DFT results

Sc5Ga2N7 (space group C2/m), (100) surface, 9.8 Å film / r2SCAN+SOC / computed band gap: 1.36 eV